DFT results

| Crystal | Symmetry | Case | lab value | Theory | Remark | Result |
|---|---|---|---|---|---|---|
| TiV2C | Cmcm | (010) surface, 8.6 Å film | - | rMS-RPBEl | - | computed bandgap energy 0.00 eV |
| Na2In2GeSe6 | Cc | neutral Se vacancy (site 5 of 6), 44-atom cell, from the pure elements | - | SevenNet-0 (machine-learned potential) | - | defect formation enthalpy ΔH_f 1.92 eV |
| LaRh₂ | No. 194 | (101̄0) surface plane, 4.6 Å film | bulk LaRh2 (Fd-3m): band gap 0 eV (a metal, no gap) | HSE06 hybrid DFT | - | computed bandgap energy 0.00 eV |
| ordered PbCd₃Se₂Te₀.₅S₁.₅ | No. 42 | - | - | r2SCAN meta-GGA | doubtful | m_h* (harmonic average over directions) 1.416 m_0 |
| Ir8Pt | I4/mmm | - | - | DFT (PBEsol) | - | computed bandgap energy 0.00 eV |
| Ni₂Si | - | (100) thin film, about 8 Å thick, with Co for the outermost Ni | - | SCAN+rVV10 | - | DOS near E_F (about ±0.2 eV) 0.341 states/eV per atom; spin polarization near E_F -5.27 %; maximum local spin moment 1.265 μ_B |
| BaAgSn | No. 129 | (100) surface plane, 4.9 Å film | - | DFT (PBEsol) | doubtful | DOS near E_F (about ±0.2 eV) 0.582 states/eV per atom |
| InAuZrTe3 | P21/m | (010) surface, 6.1 Å film | - | HSE06 hybrid DFT | - | work function Φ 4.91 eV |